Calculated properties

## K2GaAlTeSe3 in Cmmm
the study of doping limits (r2SCAN, against HSE06's band edges) results
p-type doping limit above the VBM: -0.35 eV
n-type Fermi-level limit below E_C: 1.24 eV